First-principles data

r2SCAN+rVV10 gives the band of the antisymmetric N-H stretch of hydrogen-bonded NH2 bonded to Si (one mode per cell) at the reacting site after the step N-H* + SiMe3(NMe2) → N-SiMe3* + HNMe2 on β-Si3N4(10-10) with 4.5 NH2 and 4.5 NH per nm² (1.3 nm² cell) (remark: such values missed their lab check in r2SCAN+rVV10; the product may have lower forms; rough for a hydrogen-bonded group) a Morse-estimated fundamental ν01 of 3396 cm-1.
r2SCAN+rVV10 predicts that the band of the O-H stretch of weakly hydrogen-bonded OH bonded to Al (one mode per cell) at the reacting site after the step O-H* + SiMe3(NMe2) → O-SiMe3* + HNMe2 on AlN(10-10), with one OH on each top Al and one H on each top N (0.9 nm² cell) (remark: the product may have lower forms; rough for a hydrogen-bonded group) has a Morse-estimated fundamental ν01 of 3624 cm-1.
r2SCAN+rVV10 gives the band of the O-H stretch of weakly hydrogen-bonded OH bonded to Si (the higher in wavenumber of 2 such; 2 modes per cell) at the reacting site before the step O-H* + BCl3 → O-BCl2* + HCl on Q³ α-cristobalite SiO2(101) surface (4.9 SiOH nm⁻²) (1.6 nm² surface cell) (remark: such values missed their lab check in r2SCAN+rVV10; rough for a hydrogen-bonded group) a Morse-estimated fundamental ν01 of 3582 cm-1.